Crystal & Space group & Theory & Remark & Bulk modulus divided by modulus of rigidity & Longitudinal elastic wave velocity (v$_{l}$) [km/s] & Shear sound velocity [km/s] & Average speed of sound [km/s] & Debye temperature (Θ$_{D}$) [K] & Theoretical minimum κ$_{L}$ [W m⁻¹ K⁻¹] \\
\hline
Sr$_{5}$Mg$_{4}$ & C2/m, #12 & r²SCAN & metallic, and in good metals electrons carry most of the heat & 2.55 & 3.27 & 1.66 & 1.86 & 159 & 0.30 \\
WMoPd4 & P4/mmm & r²SCAN & metallic, and in good metals electrons carry most of the heat & 2.36 & 5.17 & 2.69 & 3.01 & 363 & 0.97 \\